Computed values

Ge3Si2C [P3m1]
functional: SevenNet-0 (machine-learned potential)
bulk elastic modulus: 82 GPa

orthorhombic LaYMn2Co2P4 [C222, orthorhombic]
functional: DFT (PBEsol)
bulk elastic modulus: 138 GPa

orthorhombic VMo3 [Immm, orthorhombic]
functional: PET-MAD-S 1.6 (machine-learned potential)
bulk elastic modulus: 186 GPa

cinnabar-type HgSe [P3221]
functional: PET-OMAD-S (machine-learned potential)
bulk elastic modulus: 29 GPa
expt.: HgSe (zincblende, F-43m): bulk modulus = 51.7 GPa

orthorhombic ScIrCu [Cmcm, orthorhombic]
functional: PET-OMAD-S (machine-learned potential)
bulk elastic modulus: 150 GPa

orthorhombic Ag2CuMg [Pmm2, orthorhombic]
functional: DFT (r2SCAN)
bulk elastic modulus: 90 GPa

Ti2TaAl3 [P-3m1]
functional: PET-OMAD-S (machine-learned potential)
bulk elastic modulus: 120 GPa

tetragonal CaPd3Ge [P4mm, tetragonal]
functional: PET-OMat-S (machine-learned potential)
bulk elastic modulus: 93 GPa

KLi2SbSe2S2 [Fmm2]
functional: PET-OMat-S (machine-learned potential)
bulk elastic modulus: 21 GPa

tetragonal RbLiCdSe2 [I-4m2, tetragonal]
functional: DFT (PBEsol)
bulk elastic modulus: 24 GPa

orthorhombic ZrGeO4 [Cmmm, orthorhombic]
functional: rigid-ion Morse (force field)
bulk elastic modulus: 275 GPa
expt.: ZrGeO4 (I41/a): bulk modulus = 238 GPa

Ca2CuAuZn4Sn2 [Amm2]
functional: DFT (r2SCAN)
bulk elastic modulus: 68 GPa